First-principles data

r2SCAN on r2SCAN+rVV10 geometries predicts that a W atom (in Cl4W; bonded to 4 Cl, and to 4 Co of the surface) of the adsorbed product of the step WCl5 → WCl4* + Cl* on bare Co(0001) (coverage 1.19 per nm²) (remark: the program warned about the relaxation's electronic state; the product may have lower forms) has a Bader charge of W (ground state) of 1.49 e and a local spin moment of W (ground state) of -1.01 μB. r2SCAN on r2SCAN+rVV10 geometries gives a surface W atom (bonded to O and 10 W, and to C of the adsorbate; 1.1 Å below the adsorbate-free surface's top heavy atom; one of 2 alike) beside the adsorbed product of the step InMe3 → InMe2* + Me* on W(110) slab with a p(2×1) array of O adatoms in threefold-coordinated hollows (½ monolayer) (surface concentration Γ = 0.88 nm⁻²) (remark: the product may have lower forms) a Bader charge of W (ground state) of 0.60 e and a Bader charge of W (with the core hole, counting its charge) of 0.04 e. r2SCAN on r2SCAN+rVV10 geometries predicts that a W atom (in Cl4W; bonded to 4 Cl, and to 2 Ir of the surface) of the adsorbed product of the step WCl5 → WCl4* + Cl* on pristine iridium (111) substrate (surface concentration Γ = 0.98 nm⁻²) (remark: the product may have lower forms) has a Bader charge of W (ground state) of 1.76 e, a Bader charge of W (with the core hole, counting its charge) of 1.34 e, a local spin moment of W (ground state) of 0.71 μB, a local spin moment of W (with the core hole) of 1.06 μB and an adsorbate's gain of Bader electrons with the core hole (which overstates the charge transfer) of 1.20. DFT (r2SCAN) gives an added W atom in a-Al3O3N (q = +3 e, averaged over the simulation cells) (remark: a learned potential made the glass; an electronic state is unsure) a Bader charge of W (at the transition state of migration) of 1.73 e, a net spin moment (at the transition state of migration) of 3 μB, a distance from W to its nearest atom (at the transition state of migration) of 1.94 Å and a strain energy of the glass (at the transition state of migration) of 7.76 eV. DFT (r2SCAN) gives an added W atom in a-LaAlO3 (charge state +1, averaged over the lowest-energy site in each cell) (remark: a learned potential made the glass) a Bader charge of W of 0.93 e and a net spin moment of 2 μB.